Computed values

Compound  Space group  System  Functional  Calculated smallest direct gap [eV]
tetragonal MgPbO2  P4mm  keeping the MgSnO2 lattice  rev-vdW-DF2  1.870
hexagonal MoSeTe  P-6m2  ε_biax = +2.25% in the (0001) plane  HSE06  1.288
MgAg2SiS4  I-4  +4.5% biaxial strain in the (001) plane  BLYP  1.714
cubic Cs2CdPbBr6  Fm-3m  -  PBEsol  2.502